Simulation summary

| compound | space group | method | result |
|---|---|---|---|
| monoclinic Fe₇Ti₃O₁₅ | Cc, monoclinic | r2SCAN+U | calculated minimum direct band gap 0.87 eV |
| cubic Sc₁₂Ni₆Bi | Im3̄, cubic | r²SCAN | mean Bader basin volume V_Bader of Sc 14.3 Å3; mean Bader basin volume V_Bader of Ni 25.0 Å3; mean Bader basin volume V_Bader of Bi 42.2 Å3 |
| monoclinic BiCd₄O(BO₃)₃ | Cm, monoclinic | r²SCAN | formation enthalpy -1.87 eV atom⁻¹ |
| cubic Zr₃Zn₃O | Fd3̄m, cubic | r²SCAN | saturation magnetization 0.034 T; P(EF) -9 % |
| tetragonal Ca₂Au₄Zn₃Ga | P4̄m2, tetragonal | r²SCAN | DOS at the Fermi level (SOC included) 0.38 per eV per atom |
| hexagonal Y₃CrAl₃Ge₂ | P6̄2m, hexagonal | r²SCAN | stiffness coefficient c11 159 GPa; stiffness coefficient c12 39.2 GPa; stiffness coefficient c13 52.9 GPa; stiffness coefficient c33 177 GPa; stiffness coefficient c44 86.2 GPa |
| tetragonal Sr₂RhIr₃Sn₄ | P4̄m2, tetragonal | r²SCAN | shear modulus 31.9 GPa; Young's modulus E 87.5 GPa; Poisson's ratio 0.37; crystallographic density Dx 9.92 g cm⁻³; bulk modulus of elasticity 112 GPa; universal anisotropy index A^U 0.15 |
| tetragonal SrIr₄Si₃ | P4/mmm, tetragonal | r²SCAN | real part of the relative permittivity at 633 nm 4.5; imaginary part of the dielectric constant at a wavelength of 633 nm 12 |
| rhombohedral YPdAl₄Ge₂ | R3̄m, rhombohedral | r²SCAN | unscreened Drude ħω_p 3.74 eV; minimum unscreened plasma energy over polarizations 2.55 eV; ħω of the lowest plasmon 15.86 eV; total solar absorptance of an opaque surface 50 %; daylight transmission at 10 nm thickness 17 %; spectral width of the hyperbolic regime 0.00 eV |
| hexagonal Nd₅Si₃C | P6₃/mcm, hexagonal | r²SCAN | formation enthalpy -0.57 eV atom⁻¹ |
| cubic Co₃CuN | Pm3̄m, cubic | r²SCAN | shear modulus 100 GPa; Young's modulus E 261 GPa; Poisson's ratio 0.30; crystallographic density Dx 8.19 g cm⁻³; bulk modulus of elasticity 215 GPa; universal anisotropy index A^U 0.56 |
| tetragonal Y₄MgRh₂Cu | P4/mmm, tetragonal | r²SCAN | mean Bader basin volume V_Bader of Y 16.6 Å3; mean Bader basin volume V_Bader of Mg 11.8 Å3; mean Bader basin volume V_Bader of Rh 35.6 Å3; mean Bader basin volume V_Bader of Cu 22.5 Å3 |
| orthorhombic BaSrAl₄O₈ | Imm2, orthorhombic | r²SCAN | bulk modulus B 91 GPa |
| monoclinic FrEuPS₄ | P2₁/m, monoclinic | r2SCAN+rVV10 | atomic volume 27.5 Å³/atom |
| cubic ScRuRhGe | F4̄3m, cubic | r²SCAN | DOS(EF) 0.10 per eV per atom |
| orthorhombic Ca₂SnO₄ | Pccn, orthorhombic | r²SCAN | energy spacing of the two uppermost valence bands 0.00 eV |
| NiPdAuIn | Pmmm | r²SCAN | minimum Ni–Au interatomic distance 2.76 Å; minimum Pd–In interatomic distance 2.76 Å |
| orthorhombic Na₄LiVCl₈ | Cmmm, orthorhombic | r2SCAN+U | Curie-Weiss temperature θCW -0.91 K |
| monoclinic KMgScTe₃ | P2₁/m, monoclinic | r2SCAN+rVV10 | energy above the hull (EAH) 39 meV atom⁻¹; energy of cohesion 3.70 eV atom⁻¹; crystallographic density Dx 4.12 g cm⁻³; energy of formation including the spin-orbit interaction -1.285 eV atom⁻¹ |
| monoclinic Nb₂PtS₅ | C2/m, monoclinic | r²SCAN | DOS at the Fermi level (SOC included) 0.12 per eV per atom; binding energy per atom relative to free atoms (SOC included) 5.08 eV atom⁻¹ |
| cubic K₆SrCl₈ | Fm3̄m, cubic | r2SCAN+rVV10 | energy spacing of the two uppermost valence bands 0.00 eV |
| orthorhombic GdYAg₂Se₄ | Cmm2, orthorhombic | r²SCAN | principal EFG component Vzz at the Y site -0.57 ×10²¹ V/m²; Y-site field-gradient asymmetry parameter 0.88 |
| trigonal KMgIrCl₆ | P3̄1c, trigonal | r2SCAN+rVV10 | DOS effective mass md* of the conduction band 22 m_0; NC (300 K) 2.5e+21 per cm³; energy difference between the first and second conduction bands 0.00 eV; effective mass of holes 8.0 m_0; mh* (DOS) 16 m_0; NV (300 K) 1.6e+21 per cm³ |
| orthorhombic LaAg₅Al₂ | Immm, orthorhombic | r²SCAN | calculated bandgap 0.00 eV |
| monoclinic Ag₈SeS₂ | C2/m, monoclinic | r²SCAN | formation enthalpy -0.02 eV atom⁻¹ |
| tetragonal Y₂BiO₂ | I4/mmm, tetragonal | r²SCAN | spectral width of the hyperbolic regime 1.96 eV; ⟨ε2^inter⟩ (800–2500 nm) 1.4 |
| tetragonal TaCo₂B₂ | I4/mmm, tetragonal | r²SCAN | tantalum 5d density of states at the Fermi energy per eV per tantalum atom 0.61; cobalt 3d density of states at the Fermi energy per eV per cobalt atom 0.73; boron 2p density of states at the Fermi energy per eV per boron atom 0.13 |
| orthorhombic Mg₃Rh₂Cu₃ | Pmmm, orthorhombic | r²SCAN | rhodium 4d density of states at the Fermi energy per eV per rhodium atom 0.38; copper 3d density of states at the Fermi energy per eV per copper atom 0.066 |
| orthorhombic CaAgIn₄ | Cmcm, orthorhombic | r²SCAN | ρ × λ (worst axis) 30.3 ×10⁻¹⁶ Ω m² |
| Ag5MgCl12 | C2/m | r2SCAN+rVV10 | saturation magnetization 0.028 T |
| orthorhombic Pt₂GaSn | Pnma, orthorhombic | r²SCAN | real part of the relative permittivity at 633 nm -6.0; imaginary part of the dielectric constant at a wavelength of 633 nm 14 |
| monoclinic C₈H₆ClNO | P2₁/c, monoclinic | r2SCAN+rVV10 | absolute value of the nuclear quadrupole coupling constant of nitrogen 2.97 MHz; highest nuclear quadrupole resonance frequency of nitrogen 2.51 MHz; principal EFG component Vzz at the Cl site 34.3 ×10²¹ V/m²; Cl-site field-gradient asymmetry parameter 0.09; absolute value of the nuclear quadrupole coupling constant of chlorine 67.8 MHz; highest nuclear quadrupole resonance frequency of chlorine 33.9 MHz |